Crystal & Space group & Case & Theory & Remark & Result \\
\hline
Ti2NiAs & P21/m & (100) surface, 9.3 Å film & DFT-PBEsol & - & calculated bandgap 0.00 eV \\
Mg2GeO4 & Fd-3m & Sn substituting for Ge, 1 in 8 & DFT-HSE06 & doubtful: it includes the strain energy of another functional's geometry & energy of substitution 0.89 eV \\
(001)-oriented Bi$_4$SnSc$_5$ surface & I4/m & film 8.9 angstroms in thickness & HISS & - & calculated bandgap 0.00 eV \\
Sn$_2$PtIrMg$_4$ & P$\bar{6}$m2 & Ni on the Ir site, sublattice concentration 1/4 & DFT-r2SCAN & - & mean density of states in a window of roughly ±0.4 eV centred on E$_F$ 0.207 states/eV per atom \\
CuLaCaSe$_2$Te & Cmcm & Mg on the Cu site, sublattice concentration 1/6 & DFT-PBEsol & - & energy of substitution -0.21 eV \\
rock-salt zirconium mononitride & Fm$\bar{3}$m & - & DFT-HSE06 & - & mean density of states in a window of roughly ±0.4 eV centred on E$_F$ 0.278 states/eV per atom \\
(110)-oriented Ru$_2$V$_3$ surface & P4/mmm & film 4.2 angstroms in thickness & DFT-r2SCAN & - & avg. NN distance r$_{NN}$ 2.443 Å; vertical distance between the film's topmost and bottommost nuclei 2.087 Å; shortest nearest-neighbor distance 2.432 Å \\
Si$_7$C$_3$Ge$_4$ & Cm & neutral Si vacancy defect (site 7 of 7), 42 atoms/cell & r²SCAN+SOC & - & mean density of states in a window of roughly ±0.4 eV centred on E$_F$ 0.167 states/eV per atom \\
Mg2Rh5B2Ge & P4/mbm & Al substituting for Ge, 1 in 4 & DFT-r2SCAN & - & unit cell dimension a 9.329 Å; c lattice constant 2.907 Å; doped-site bond distance d$_{avg}$, averaged over the 8 nearest neighbours 2.567 Å; atomic volume change ΔΩ/Ω$_0$ -0.096 % \\
Sn$_2$ZrSe$_6$ & R$\bar{3}$ & 2D slab, 2L & HSE06+D3 & - & avg. NN distance r$_{NN}$ 2.700 Å; thickness d from the bottommost to the topmost atom 9.575 Å; average interlayer distance d 6.439 Å \\
Cr2CoGaO6 & R3 & - & DFT-PBEsol & - & calculated widest band gap in the vicinity of the Fermi level 0.654 eV; calculated HOMO-LUMO energy gap ΔE$_{HL}$ 0.654 eV \\
Rh$_3$ZrGe$_2$ & P6$_3$/mmc & Si on the Ge site, sublattice concentration 1/12 & DFT-PBEsol & - & mean density of states in a window of roughly ±0.4 eV centred on E$_F$ 0.351 states/eV per atom \\
CdI2-type silicon disulfide & - & Nb on the Si site, 6.25% Nb-doped & HSE06+D3(BJ) & - & total magnetization of the cell 1 μB; largest on-site spin moment 0.578 μB \\
Al$_2$ZnY$_8$ & P$\bar{1}$ & - & DFT-HSE06 & - & mean density of states in a window of roughly ±0.4 eV centred on E$_F$ 0.768 states/eV per atom \\
Ag2AlGaS4 & I-4 & - & DFT-PBEsol & - & static dielectric constant κ 9.1 \\
(110)-oriented Au$_4$Ta surface & I4/mmm & film 4.1 angstroms in thickness & DFT-r2SCAN & doubtful & mean density of states in a window of roughly ±0.2 eV centred on E$_F$ 0.693 states/eV per atom \\